Computed values

According to PBEsol on r2SCAN geometries, one impact of a neutral 25 eV Ar atom on F-passivated 2×1 Si(100) surface with each dimer atom capped by a single F (incident along the normal, on a line that passes 1.31 Å from Si 2.5 Å below the top and 0.63 Å from Si 3.9 Å below the top, slab at 0 K) (remark: not checked against measurements; one trajectory, not a mean) has a lasting energy change (of the relaxed slab holding the Ar and whatever left it, at rest, over the untouched slab and the free projectile) of 4.62 eV.
At the HSE06 on r2SCAN geometries level, a Zn atom (neighbours O at 1.81, 1.89 and 1.91 Å; nearest metal In at 2.99 Å; 3.75 Å from the defect) at an O vacancy holding one H (charge 0; as H on metal; the missing O was bonded to 3 In and 1 Zn; nearest metals Zn at 1.9 Å, In at 2.2 Å, In at 2.8 Å, In at 3.4 Å and Zn at 3.8 Å) in a-In–Ga–Zn–O with cation ratio In:Ga:Zn = 1:1:2 (remark: not checked against measurements; a learned potential made the glass; the isotropic part lacks core polarization; this form is never the stable one in HSE06) shows a ⁶⁷Zn isotropic hyperfine parameter A_iso of -17.4 MHz, a ⁶⁷Zn hyperfine coupling A_xx (smallest-magnitude principal value) of -13.6 MHz, a principal value of A(⁶⁷Zn) with the second-largest magnitude of -17.5 MHz and a largest-magnitude principal component of the zinc-67 hyperfine interaction of -21.0 MHz.
At the r2SCAN+rVV10//rev-vdW-DF2 level, the reaction MoF6* → MoF5* + F* on Si-terminated tetragonal MoSi2(112) precovered with 16.9 Si per nm² (1.24 nm² cell) (remark: the same calculation in rev-vdW-DF2 missed its lab check on clean surfaces' barriers; the surface itself rearranges; the layer rearranges into a lower form than its reference; an adsorbed state may be short-lived; a ligand has nearly left the adsorbed molecule; the layer has a lower arrangement that the search missed; counts from the reactant's rearranged layer; only an estimate, as no saddle converged; further bonds break past the saddle) shows an E_a of the reverse step, with the products adsorbed apart as the reference of 0.51 eV.
According to r²SCAN, an In atom (bonded to 6 O; 3.93 Å from the defect) at an O vacancy (charge +2; the missing O was bonded to 4 In; nearest metals In at 2.2 Å, In at 2.4 Å, In at 2.4 Å, In at 2.4 Å and Zn at 3.6 Å) in a-In–Ga–Zn–O with cation ratio In:Ga:Zn = 5:1:3 (remark: not checked against measurements; a learned potential made the glass; without the cell's charged background, about 0.2 eV higher per unit of positive charge; with the core hole its sign may differ) has an initial-state ΔBE(In 1s) vs. the In mean in the defect-free film of -0.49 eV and a defect-induced initial-state shift in the In 1s binding energy of the same atom of 0.11 eV.
At the RPBE//rev-vdW-DF2 level, the reaction CH3NH* → CH2NH* + H* on Co/Si-terminated CoSi2(110) shows an activation energy (E_a) relative to the adsorbed reactant state of 1.08 eV.
According to scalar-relativistic r2SCAN, the isolated neutral Mo–Xe diatomic system (lowest electronic state found, head-on collision, vs. center-of-mass energy) (remark: not checked against measurements) has a r_min(E = 1000 eV) of 0.713 Å and a r_min(E = 3000 eV) of 0.511 Å.
At the LDA on r2SCAN+rVV10 geometries level, a free-standing (-101) film of 8 cation layers cut from monoclinic (P21/c) HfO2 (with 4 H2O taken up on each face per 35 Å² cell) (remark: not checked against measurements; some molecules are loosely bound and turn easily; sensitive to the arrangement of H) shows an absolute value of the vacuum-level discontinuity across the film of 0.00 eV.
According to scalar-relativistic LDA, the isolated neutral Ca–V diatomic system (lowest electronic state found, head-on collision, vs. center-of-mass energy) (remark: not checked against measurements) has a r_min(E = 1000 eV) of 0.4837 Å and a r_min(E = 3000 eV) of 0.3236 Å.
According to RPBE-D3//r2SCAN+rVV10, SiMe3(NHSiMe3) adsorbed on a free monolayer of MoS2, with one top S in 16 missing (coverage 0.72 per nm², intact) (remark: not checked against measurements) has an E_ads (negative for stable adsorption) of -0.74 eV.
At the B3LYP-D4/C-PCM level, Ga–O bond cleavage by F⁻ in the gallium silicate cluster model Ga(OH)2(H2O)-OSi(OH)3 in aqueous solution (3 added explicit waters, c(etchant) = 1 mol/L, via initial addition of the new group to the metal) (remark: this method missed its lab check; the metal has fewer neighbors than in many solids, so may react far more easily than its film; the metal may hold too few waters; ωB97M-V's barriers on metals are below measured ones; forms with a further bridge, which can be much lower, were left out) shows a ΔG at 25 °C from the lower to the upper of the two points defining the ωB97M-V barrier of 53.4 kJ mol⁻¹.
At the GGA-PBEsol level, a single Cu adatom on Ru(0001) with Ga in a quarter of its top layer (remark: the same calculation in r2SCAN+rVV10 missed its lab check on metal adatoms; the added element's arrangement is assumed) shows an E_ads (vs. isolated atom, negative = bound) of -3.449 eV.
According to RPBE, GaN [P63mc] (wurtzite structure, in biaxial tension in (10-10), equal strains in the plane, free along its normal) has a mean in-plane Cauchy stress at a biaxial strain of 0.8% of 2.70 GPa, a mean in-plane Cauchy stress at a biaxial strain of 2% of 6.50 GPa, a mean in-plane Cauchy stress at a biaxial strain of 4% of 12.1 GPa, a mean in-plane Cauchy stress at a biaxial strain of 6% of 16.9 GPa, a mean in-plane Cauchy stress at a biaxial strain of 8% of 20.7 GPa and a mean in-plane Cauchy stress at a biaxial strain of 10% of 23.5 GPa.
At the PW6B95-D3(BJ)//ωB97X-D3(BJ) level, the prereaction complex for the ligand exchange MoOCl3(g) + SiH2I2(g) → MoOCl2I(g) + SiH2ClI(g) (in the doublet electronic state) (remark: not checked against measurements) shows a H(298 K) − ΣH(free reactants, 298 K) of -37.7 kJ mol⁻¹.
At the r2SCAN+rVV10 level, wz-Al0.75Sc0.25N:Ca,Si with 2.08% Ca and 2.08% Si as percentages of all cation sites (zero stress, single Al34Sc12SiCaN48 SQS, monodomain state) (remark: not checked against measurements) shows a C11 of 322 GPa, a C12 of 145 GPa, a C13 of 128 GPa, a C33 of 252 GPa and a C44 of 101 GPa.
At the PBE0-D3(BJ)//ωB97X-D3(BJ) level, the gas-phase dissociation Ni(CO)2(NCMe) → Ni(CO)2 + MeCN (NCMe: acetonitrile) (remark: not checked against measurements) shows a D_0 of 1.01 eV.
At the RPBE on rescaled rev-vdW-DF2 geometries level, O substituting for one Ni atom at a depth of 1.7 Å in Ni/Si-terminated NiSi(111) (c > a > b cell setting, O does not stay on the site when relaxed) (remark: the same calculation in rev-vdW-DF2 missed its lab check on pure metals; metastable, as the impurity lies lower away from the site) shows a substitution energy with O referenced to gas-phase H2O minus H2 and Ni to ferromagnetic bulk Ni of 1.29 eV.
At the PBEsol ΔSCF on r2SCAN+rVV10 geometries level, a C atom (in C10H8Co; bonded to 2 C and Co, and to 2 Co of the surface; one of 2 alike) of reacted CoCp2 (split into C10H8Co (on Co) and 2 × H (on Co)) on bare Co(0001) slab (adsorbed at an areal density of 1.19/nm²) (remark: its lab check passed, but had no case like this; other products may be lower) shows a binding energy of the C 1s photoemission line (zero at the Fermi level, calibrated using one measured line) of 284.37 eV.
At the ωB97M-V/SMD//B3LYP-D4 with 12 explicit outer waters and a learned potential's vibrations level, the aqueous conversion of [Cu(C2H7NO)(H2O)]⁺ (linear, singlet, ligand bound by 1 amine N, protonated at alcohol O) to [Cu(C2H7NO)(H2O)2]⁺ (T-shaped, singlet, ligand bound by 1 amine N, protonated at alcohol O) (balanced by liquid water; ligand, in any protonation state: ethanolamine) (remark: not checked against measurements; unsure by about 10 kJ/mol) shows a standard Gibbs energy difference (products − reactants) at 25 °C of 3.0 kJ mol⁻¹.
At the rev-vdW-DF2 level, the reaction Ni(iPr-dad)2(g) + 3 Al(N(CH3)2)3(g) → NiAl3(s) + 3 HN(CH3)2(g) + 6 CH3CCH(g) + 10 HCN(g) + 31/2 H2(g) (iPr-dad: 1,4-diisopropyl-1,4-diazabutadiene) (remark: this method missed its lab check, putting depositions too far uphill) shows an electronic contribution to the reaction energy of 34.45 eV, a reaction free energy ΔG(T = 200 °C, p_i = 1 bar for each gas) of 8.13 eV, a reaction free energy ΔG(T = 300 °C, p_i = 1 bar for each gas) of 3.60 eV and a reaction free energy ΔG(T = 400 °C, p_i = 1 bar for each gas) of -0.94 eV.
At the harmonic transition-state theory on r2SCAN+rVV10//rev-vdW-DF2 level, the reaction Mo(N(CH3)2)2(NH)* → Mo(N(CH3)2)2* + NH* on Mo/N-terminated β-Mo2N(001) (remark: the same calculation in rev-vdW-DF2 missed its lab check on barriers) shows a log10 of the rate constant of the forward reaction in s⁻¹ at 200 °C of -0.4, a log10 of the rate constant of the forward reaction in s⁻¹ at 300 °C of 2.1, a log10 of the rate constant of the forward reaction in s⁻¹ at 400 °C of 3.8 and a log10 of the reverse rate constant in s⁻¹ at 300 °C, per site at unit coverages of 1.5.
At the HSE level, Ge on Hf's site in HfSiO4 [I41/amd] (remark: the carriers may be the host's own; a charge may not be stable; a further charge may be stable) shows a highest stable charge state of 2 e.
According to r2SCAN+rVV10//rev-vdW-DF2, IrI2 adsorbed on the Ir (111) facet (remark: the same calculation in rev-vdW-DF2 missed its lab check) has a formation energy (reference species: Ir(s), HI(g), H2(g)) of -2.60 eV.
At the HSE level, Cu at the Ti position in anatase TiO2 [I41/amd] (charge +1, spin 2, about Cs symmetry, nucleus: O with 1 Cu at 1.97 Å and 2 Ti at 2.09 to 2.28 Å, 1.97 Å from the atom with the most spin) (remark: a lower, rearranged state exists) shows a PAW-sphere p spin population of the atom of 0.808 electrons.
According to HSE06+D3(BJ)//r2SCAN+rVV10, a single Rh adatom on α-cristobalite SiO2(101) with 2.4 OSiMe3 and 2.4 OH per nm² (unreacted with the surface) (remark: the same calculation in r2SCAN+rVV10 missed its lab check; an atom lies within the surface; rests on an intact structure that is metastable against reacting with the surface) has a single-atom adsorption strength relative to the gas-phase atom (higher = more strongly bound) of 1.49 eV.
At the HISS level, Zn on Al's site near the interface of amorphous Al2O3 on amorphous InGaZn4O7 (2.1 Å into the amorphous Al2O3 from interface 1, at a site bonded to 4 O) (remark: one site in one model; shallow levels aren't counted) shows a lowest-formation-energy charge state across the whole amorphous InGaZn4O7 band gap of -1 e.
According to HSE, Mn at the Al position in alpha-Al2O3 (lowest formation energy configuration for each q) (remark: not checked against measurements) has a defect relaxation volume for q = 0 of 4.0 Å^3.
At the r²SCAN level, an O atom (bonded to 2 Ga and 1 Zn; 3.53 Å from the defect) at interstitial H (charge +1; as a hydroxyl; nearest metals Ga at 2.5 Å, Zn at 2.5 Å, Zn at 2.5 Å, Zn at 2.6 Å and Ga at 3.0 Å) in InGaZnO4 (amorphous) (remark: not checked against measurements; a learned potential made the glass; without the cell's charged background, about 0.2 eV higher per unit of positive charge; with the core hole its sign may differ) shows an initial-state ΔBE(O 1s) vs. the O mean in the defect-free film of 0.45 eV and a defect-induced initial-state shift in the O 1s binding energy of the same atom of -0.02 eV.
At the LDA level, a rocksalt MgO/BeO (001) superlattice (5 and 1 cation planes in turn, stress-free, space group Pmc21, pseudocubic axes a ≤ b) (remark: the same calculation in PBEsol on the r2SCAN+rVV10 structure missed its lab check; functionals give different space groups) shows an ion-clamped dielectric constant in the a direction of 3.13, an ε_∞ (E ∥ b) of 3.13 and an ε_∞ along c of 3.17.
According to RPBE on r2SCAN+rVV10 geometries, one Ru atom on suspended single-layer 1H-MoS2 with a vacancy cluster of one Mo plus three nearest-neighbour S atoms, cut from the top face (remark: not checked against measurements; assumes that the spin changes freely; leaving the opening costs more; this method shows no barrier at that structure) has an out-of-plane diffusion barrier across the sheet from the bottom side, from the landing site of -0.01 eV.
According to PBEsol on rescaled r2SCAN geometries, Cl trapped at a vacancy in Pt [Fm-3m] (vacancies in equilibrium, under 1 bar each of HCl and H2, if no compound forms) (remark: not checked against measurements; run without spin, though r2SCAN would give the crystal moments) has a log₁₀ solubility of Cl (Cl/host atomic ratio) at 100 °C of -51.4, a log₁₀ solubility of Cl (Cl/host atomic ratio) at 400 °C of -30.2 and a log₁₀ solubility of Cl (Cl/host atomic ratio) at 800 °C of -20.2.
At the B2GP-PLYP-D3(BJ)//ωB97X-D3(BJ) level, the gas-phase dissociative ionization e⁻ + GaH3(PMe3) → GaH2(PMe3) + H⁺ + 2 e⁻ (remark: not checked against measurements) shows a 0 K thermochemical limit for the reaction of 16.96 eV.
According to LDA, 3.12 cat.% Al + 3.12 cat.% Sc co-doped tetragonal HfO2 (P42/nmc) with compensating O vacancies on 1.56% of O sites (no applied stress, one SQS realization with cell contents Hf30AlScO63) (remark: not checked against measurements; the tetragonal cell is distorted, and is tetragonal only on average) has a calculated VBM–CBM gap (counting any defect levels) of 4.2 eV.